ScGeSe₃ [Cmc2₁] by vdW-DF-C09 → volume 24 Å³ per atom
MgLaNi₂P₂ [P-3m1] by LDA (remark: doubtful: it includes the strain energy of another functional's geometry) → formation energy -1.0 eV per atom
TaW₂Mo [P4mm], Ta_W (q = 0) defect (8-fold site), 32-atom cell, from the pure elements by HSE06 (remark: doubtful: it includes the strain energy of another functional's geometry) → formation energy -0.3 eV
Sc2TiZn3 [P4/mmm] by PBEsol (remark: without LO-TO splitting) → highest zone-center phonon 231 cm⁻¹
KRhSe2 [C2/m] by LAK → calculated band gap 1.3 eV
orthorhombic zinc silicon nitride [Pna2₁], Rh_Zn defect, 1 in 8 by PBEsol → substitution energy 3.9 eV
orthorhombic beryllium silicon nitride [Pna2₁], (100) slab, 7.5 Å film by HSE06 → mean distance to the nearest neighbour 1.652 Å, distance between the film's outermost nuclei 5.711 Å, shortest distance between two atoms 1.560 Å
Cr₂Pd₅Pt [I4/mmm] by LDA (remark: not the ground state) → volume 14 Å³ per atom
rock-salt gallium arsenide [Fm-3m] by GFN1-xTB (tight binding) → shear modulus (Hill average) 23.52 GPa, Young's modulus (Hill average) 63.47 GPa, elastic constant C11 131.1 GPa, elastic constant C12 39.70 GPa, elastic constant C44 14.57 GPa, Poisson's ratio (Hill average) 0.349; vs experiment: GaAs (F-43m): shear modulus = 47 GPa (polycrystal, 298 K), Young's modulus = 117 GPa, Poisson's ratio = 0.24
LaYPt₂ [Amm2], (010) slab, 3.8 Å film by r²SCAN+D3(BJ)-ATM → work function 2.6 eV
Pd₂Au₃In [Fddd] by PBEsol → density of states within about 0.4 eV of the Fermi level 0.332 states/eV per atom, shear modulus (Hill average) 36.02 GPa, Young's modulus (Hill average) 100.8 GPa, Poisson's ratio (Hill average) 0.400
K2PuCl6 [C2/m], (110) surface, 5.9 Å film by HSE06 → calculated band gap 3.4 eV
V₄MoMn₅ [P4/mmm] by LDA → calculated band gap 0.0 eV
ZrTe5 [Cmcm], Sc substituting for Zr, 1 in 6 by BEEF-vdW (remark: doubtful) → substitution energy 0.0 eV
VMo₂CrN₄ [P3m1], (11-20) slab, 5.5 Å film by r²SCAN+rVV10 → work function 4.2 eV
YPt₅Al₂ [I4/mmm] by PBEsol → bulk modulus 196 GPa